r2SCAN predicts that Ca4Si2Se7S (Pm, No. 6) ((100)-plane biaxial strain: +1.6%) has an E_strained − E_unstrained of 2.477 meV per atom and an average in-plane stress (σxx + σyy)/2 (tensile > 0) of 0.944 GPa.
PBEsol predicts that HgSbAs (P3m1, No. 156) has a Debye characteristic temperature from elastic data of 160.3 K.
TM predicts that Pb2SnSe2Te (P-3m1, No. 164) ((10-10)-plane biaxial strain: +1.5%) has a volume of 30.0 Å³/atom.
SCAN predicts that hexagonal boron nitride has a calculated band gap of 4.71 eV. Experimentally, it has a band gap of 6.0 eV (hexagonal).